Calculated properties

When NaSrTlSn (F-43m) is calculated with r²SCAN, the formation energy from the elements is -0.43 eV/atom.
When Tl3AlTe3 (P-1, #2) is calculated with r²SCAN, the formation energy from the elements is -0.46 eV/atom.
We ran r²SCAN on LaAuGa (P63/mmc) (no spin) and found that its formation energy from the elements is -0.88 eV/atom.
When Ta2CCl2 (P63/mmc, #194) is calculated with r²SCAN+rVV10, the formation energy from the elements is -1.07 eV/atom.
When Rb2NiPtF6 (P4/mmm, #123) is calculated with r²SCAN+U, the formation energy from the elements is -2.22 eV/atom.
We ran r²SCAN on LiCuS (F-43m, #216) and found that its formation energy from the elements is -0.84 eV/atom.
We ran HSE on Cs5I4Br (I4/m) and found that its formation energy from the elements is -1.74 eV/atom.
When KH2PO4 (P1, #1) is calculated with r²SCAN+rVV10, the formation energy from the elements is -1.95 eV/atom. As measured, KH2PO4 (I-42d) has a formation enthalpy of -1568.3 kJ/mol, or -2.0318 eV/atom (298 K).
We ran HSE on NaAuSeS (Cm) and found that its formation energy from the elements is -0.53 eV/atom.
When Tl2Pt3Se4 (P2/m, #10) is calculated with r²SCAN+rVV10, the formation energy from the elements is -0.39 eV/atom.
When ScNiGa4Si (P4/mmm) is calculated with r²SCAN, the formation energy from the elements is -0.37 eV/atom.
When RbPH2 (P21/m) is calculated with r²SCAN, the formation energy from the elements is -0.35 eV/atom.
When elpasolite Cs2NaScF6 is calculated with r²SCAN, the formation energy from the elements is -3.60 eV/atom.
We ran GGA-PBE on Mn2B (I4/mcm, #140) (without spin polarization) and found that its formation energy from the elements is -0.38 eV/atom. Experimentally, Mn2B (tetragonal, I4/mcm) has a formation enthalpy of -91.6 kJ/mol, or -0.316 eV/atom (298 K).
We ran r²SCAN+rVV10 on RaSrSF2 (P4/nmm, #129) and found that its formation energy from the elements is -3.44 eV/atom.
When LaICl2 (Cmcm) is calculated with r²SCAN, the formation energy from the elements is -2.43 eV/atom.
When ZrTa2CoB6 (Amm2, #38) is calculated with r²SCAN, the formation energy from the elements is -0.70 eV/atom.
When BaNi5P3 (Cmcm, #63) is calculated with r²SCAN, the formation energy from the elements is -0.72 eV/atom.
We ran r²SCAN on Ar2AgBiF6 (Fm-3m, #225) and found that its formation energy from the elements is -1.49 eV/atom.
We ran r²SCAN on MgZn2P2 (R3m, #160) and found that its formation energy from the elements is -0.46 eV/atom.
We ran r²SCAN on MgFe2SiN4 (Pmn21, #31) and found that its formation energy from the elements is -0.71 eV/atom.
We ran r²SCAN on BPO4 (P61, #169) and found that its formation energy from the elements is -2.46 eV/atom.
We ran r²SCAN on K11Nd2As3 (P-3m1, #164) and found that its formation energy from the elements is -0.45 eV/atom.
When NaSiBO4 (I-4, #82) (without spin polarization) is calculated with r²SCAN, the formation energy from the elements is -2.72 eV/atom.
When Ni5SnGeSi3 (Cmc21, #36) is calculated with r²SCAN, the formation energy from the elements is -0.35 eV/atom.
We ran r²SCAN on Rh2NbIn (Fm-3m, #225) and found that its formation energy from the elements is -0.44 eV/atom.
We ran GGA-PBE on Mn2Pd5Ge (P4/mmm) and found that its formation energy from the elements is -0.31 eV/atom.
When InSnBi7 (R-3m, #166) is calculated with r²SCAN, the formation energy from the elements is 0.04 eV/atom.
When Cs2FeCrCl6 (C2/m) is calculated with r²SCAN+U, the formation energy from the elements is -1.75 eV/atom.
When K2CN2 (C2/m) is calculated with r²SCAN+rVV10, the formation energy from the elements is -0.63 eV/atom.
We ran r²SCAN+rVV10 on K3Ta3Si2O13 (P-62m, #189) and found that its formation energy from the elements is -3.02 eV/atom.
We ran r²SCAN on ScTiBeSi2 (Cmcm) and found that its formation energy from the elements is -0.64 eV/atom.